Simulation summary

formula  case  functional  remark  reaction energy of the ligand's uptake [eV]
fluorinated monoclinic ZrO₂(1̄11) surface at a F coverage of 18.0 nm⁻²  reaction ZrI* + F* + HI(g) → ZrI2* + HF(g) at a top Zr atom (originally bonded to 6 F; already out on the surface, 6.4 Å from its lattice site), reconstructed surface, 1.33 nm² cell  HSE06-D3(BJ)//r2SCAN+rVV10  not checked against measurements; a state may be metastable; the surface has many rebuilt forms, and lower ones may exist; the surface is metastable, as it has a lower form  0.20